Calculated properties

| Crystal | Symmetry | System | Functional | Remark | Result |
|---|---|---|---|---|---|
| Ba1 Ca2 Ge6 Ni3 Sn3 | Fmm2 | - | PBEsol | - | D(E) averaged from about 0.4 eV below to about 0.4 eV above E$_{F}$ 0.384 states/eV per atom; mixing enthalpy with respect to I4mm BaNiSnGe$_{2}$ and I4mm CaNiSnGe$_{2}$ 3.670 meV per atom |
| Hf1 S2 Se2 Ta1 | C2/m | bromine replacing sulfur, 1 in 12 | rVV10 | - | D(E) averaged from about 0.4 eV below to about 0.4 eV above E$_{F}$ 0.335 states/eV per atom |
| Heusler FeCo$_{2}$Ge | - | - | r2SCAN+rVV10 | - | D(E) averaged from about 0.4 eV below to about 0.4 eV above E$_{F}$ 0.250 states/eV per atom; DOS spin polarization near E$_{F}$ 18.53 %; largest single-site spin moment (m$_{max}$) 3.139 Bohr magnetons |
| Al4 Co1 Ni3 | Pmmm | copper replacing cobalt, 1 in 4 | SOGGA | - | D(E) averaged from about 0.4 eV below to about 0.4 eV above E$_{F}$ 0.489 states/eV per atom |
| ScNbSi | P4/nmm | neutral Nb vacancy, 24-atom cell | BEEF-vdW | doubtful: the average over energy may be far from the value at the Fermi level itself, and can even change the other way | D(E) averaged from about 0.4 eV below to about 0.4 eV above E$_{F}$ 0.811 states/eV per atom |
| Mn1 Ni6 Zn1 | P$\bar{6}$m2 | - | r2SCAN | - | D(E) averaged from about 0.4 eV below to about 0.4 eV above E$_{F}$ 0.725 states/eV per atom; DOS spin polarization near E$_{F}$ -48.42 %; largest single-site spin moment (m$_{max}$) 3.637 Bohr magnetons |
| As1 Ba1 Bi1 Cu1 | P4/nmm | neutral arsenic on the copper site, 32-atom cell | r2SCAN+D4 | - | D(E) averaged from about 0.4 eV below to about 0.4 eV above E$_{F}$ 0.502 states/eV per atom |
| Ge6 Sn1 | R$\bar{3}$m | neutral germanium on the tin site, 42-atom cell | LDA | - | D(E) averaged from about 0.4 eV below to about 0.4 eV above E$_{F}$ 0.059 states/eV per atom |